Simulation summary

We ran rev-vdW-DF2 on the transition state for diffusion of F into the Ir(111) surface (the most weakly bound atom of an adsorbed layer of 5.2 F atoms/nm² (3 per cell), with the others left on the surface, between its most stable site on the surface and that 2.15 to 4.3 Å deep) (remark: rough, as the saddle is mainly a motion of other atoms; the saddle leads to a state with a displaced host atom; the saddle leads to a state with another adatom moved) and found that its vibrational frequency of F in the fixed host (lower of two modes across the path) is 384 cm⁻¹ and its vibrational frequency of F in the fixed host (higher of two modes across the path) is 407 cm⁻¹.